First-principles data

With optB88-vdW//r2SCAN+rVV10, we obtain for the reaction O-H* + MoF6 → O-MoF5* + HF on a-Ta2O5 (4.7 OH/nm²) (1.27 nm² supercell) (remark: r2SCAN+rVV10 missed its lab check on barriers; a lower path may exist; a proton moves first, over the path's highest saddle; one patch of a glass that a learned potential made; the slab has a lower form) a transition-state energy of a proton's move on adsorption (relative to the separated reactants) of -0.72 eV.
Calculations on the reaction TiCl4 → TiCl3* + Cl* on a-HfO2 (6.7 OH/nm²) (1.19 nm² supercell) with ωB97M-V//r2SCAN+rVV10 (remark: r2SCAN+rVV10 missed its lab check on barriers; a lower path may exist; a proton moves first, over the path's highest saddle; one patch of a glass that a learned potential made) yield a transition-state energy of a proton's move on adsorption (relative to the separated reactants) of -1.40 eV.